First-principles data

* rutile GeO2 in P42/mnm, Rh on Ge's site, charge 0, spin 1/2, about D2h symmetry, nucleus: O with 3 Ge at 1.87 to 1.92 Å, 3.46 Å from the atom with the most spin, mean of 4 alike: r²SCAN on HSE06 geometries (remark: in a test radical the isotropic part was over 25% off the all-electron value) isotropic ¹⁷O hyperfine coupling a 0.89 MHz, axial ¹⁷O hyperfine coupling b (A∥ = a + 2b) 0.36 MHz
* ordered Hf₀.₅Zr₀.₅O₂ in Pc, Ga_Hf–Va_O, polar orthorhombic phase, Hf and Zr in alternate (001) planes, charge 0, spin 1/2, on the O site with 2 Hf and 1 Zr at a mean 2.11 Å, about C1 symmetry, nucleus: O with 2 Zr at 2.09 to 2.21 Å, 1 Hf at 2.19 Å and 1 Ga at 2.27 Å, 2.27 Å from the atom with the most spin: DD-PBE0 on HSE06 geometries (remark: this charge is never the stable one) isotropic ¹⁷O hyperfine coupling a -12.2 MHz, axial ¹⁷O hyperfine coupling b (A∥ = a + 2b) -2.24 MHz, quadrupole coupling eQVzz/h of ¹⁷O -1.66 MHz, net spin on the atom (in its Voronoi cell) 0.017 electrons
* monoclinic ZrO2 in P21/c, Ca on Zr's site, charge -1, spin 1/2, about C1 symmetry, nucleus: O with 3 Zr at 2.04 to 2.18 Å, 2.75 Å from the atom with the most spin: PBEsol on HSE06 geometries (remark: this charge is never the stable one) isotropic ¹⁷O hyperfine coupling a -5.88 MHz, axial ¹⁷O hyperfine coupling b (A∥ = a + 2b) -13.4 MHz, quadrupole coupling eQVzz/h of ¹⁷O -1.50 MHz, net spin on the atom (in its Voronoi cell) 0.086 electrons
* monoclinic HfO₂ in P2₁/c, Rh_Hf, charge 0, spin 1/2, about C1 symmetry, nucleus: O with 1 Rh at 1.96 Å and 2 Hf at 2.07 to 2.09 Å, 1.96 Å from the atom with the most spin: r²SCAN on HSE06 geometries (remark: in a test radical the isotropic part was over 25% off the all-electron value) isotropic ¹⁷O hyperfine coupling a -1.15 MHz, axial ¹⁷O hyperfine coupling b (A∥ = a + 2b) -3.92 MHz
* theta-Al2O3 in C2/m, F on O's site next to Hf on Al's site, charge -1, spin 1/2, on the O site with 3 Al at a mean 1.83 Å and the Al site with 6 O at a mean 1.93 Å, about C1 symmetry, nucleus: O with 3 Al at 1.79 to 2.03 Å and 1 Hf at 2.19 Å, 2.19 Å from the atom with the most spin: PBEsol on HSE06 geometries isotropic ¹⁷O hyperfine coupling a -11.7 MHz, axial ¹⁷O hyperfine coupling b (A∥ = a + 2b) -6.61 MHz, quadrupole coupling eQVzz/h of ¹⁷O 1.83 MHz, net spin on the atom (in its Voronoi cell) 0.057 electrons
* monoclinic InGaZnO₄ in P2/m, Li_Zn–Fᵢ, Ga and Zn ordered in rows, charge -1, spin 1/2, about C1 symmetry, nucleus: O with 1 Ga at 1.86 Å and 2 Zn at 1.98 to 2.03 Å, 2.31 Å from the atom with the most spin: DD-PBE0 on HSE06 geometries isotropic ¹⁷O hyperfine coupling a -57.1 MHz, axial ¹⁷O hyperfine coupling b (A∥ = a + 2b) -37.0 MHz, quadrupole coupling eQVzz/h of ¹⁷O 3.61 MHz, net spin on the atom (in its Voronoi cell) 0.216 electrons
* rutile TiO2 in P42/mnm, F on O's site next to F on O's site, charge +1, spin 1/2, about C1 symmetry, nucleus: O with 3 Ti at 1.86 to 2.04 Å, 2.04 Å from the atom with the most spin: r²SCAN on HSE06 geometries (remark: this charge is never the stable one; in a test radical the isotropic part was over 25% off the all-electron value) isotropic ¹⁷O hyperfine coupling a 3.32 MHz, axial ¹⁷O hyperfine coupling b (A∥ = a + 2b) -1.77 MHz
* β-Ga2O3 in C2/m, Pb on Ga's site, charge 0, spin 1/2, on the Ga site with 6 O at a mean 2.00 Å, about Cs symmetry, nucleus: O with 2 Ga at 1.83 to 1.93 Å and 1 Pb at 2.20 Å, 2.2 Å from the atom with the most spin, mean of 2 alike: DD-PBE0 on HSE06 geometries (remark: this charge is never the stable one) isotropic ¹⁷O hyperfine coupling a -87.7 MHz, axial ¹⁷O hyperfine coupling b (A∥ = a + 2b) -24.3 MHz, quadrupole coupling eQVzz/h of ¹⁷O 4.57 MHz, net spin on the atom (in its Voronoi cell) 0.144 electrons
* zircon (ZrSiO₄), Hᵢ–Hᵢ, charge +1, spin 1/2, about C1 symmetry, nucleus: O with 1 H at 0.99 Å, 1 Si at 1.69 Å and 2 Zr at 2.30 to 2.59 Å, 2.3 Å from the atom with the most spin: hybrid DFT (HSE06) (remark: this charge is never the stable one) isotropic ¹⁷O hyperfine coupling a 6.38 MHz, axial ¹⁷O hyperfine coupling b (A∥ = a + 2b) -1.06 MHz, quadrupole coupling eQVzz/h of ¹⁷O -5.74 MHz, field-gradient asymmetry η 0.78, net spin on the atom (in its Voronoi cell) 0.031 electrons, net s spin on the atom (in its PAW sphere) -0.001 electrons
* hexagonal La₂O₃ in P3̄m1, Al_La–Ge_La, charge 0, spin 1/2, about C1 symmetry, nucleus: O with 1 Ge at 1.80 Å and 3 La at 2.55 to 2.71 Å, 1.8 Å from the atom with the most spin, mean of 2 alike: PBEsol on HSE06 geometries (remark: this charge is never the stable one) isotropic ¹⁷O hyperfine coupling a -38.6 MHz, axial ¹⁷O hyperfine coupling b (A∥ = a + 2b) -15.9 MHz, quadrupole coupling eQVzz/h of ¹⁷O -4.85 MHz, net spin on the atom (in its Voronoi cell) 0.101 electrons
* cubic Y₂O₃ in Ia3̄, Zr_Y–Zr_Y, charge -1, spin 1/2, on the Y site with 6 O at a mean 2.28 Å and the Y site with 6 O at a mean 2.28 Å, about C1 symmetry, nucleus: O with 4 Y at 2.24 to 2.34 Å, 4.05 Å from the atom with the most spin: PBEsol on HSE06 geometries isotropic ¹⁷O hyperfine coupling a -8.84 MHz, axial ¹⁷O hyperfine coupling b (A∥ = a + 2b) -2.12 MHz, quadrupole coupling eQVzz/h of ¹⁷O -0.79 MHz, net spin on the atom (in its Voronoi cell) 0.042 electrons
* zircon-type HfSiO₄, N_O–Si_Hf, charge 0, spin 1/2, about Cs symmetry, nucleus: O with 1 Si at 1.63 Å and 2 Hf at 2.11 to 2.27 Å, 2.92 Å from the atom with the most spin, mean of 2 alike: PBEsol on HSE06 geometries isotropic ¹⁷O hyperfine coupling a -3.83 MHz, axial ¹⁷O hyperfine coupling b (A∥ = a + 2b) -3.28 MHz, net spin on the atom (in its Voronoi cell) 0.020 electrons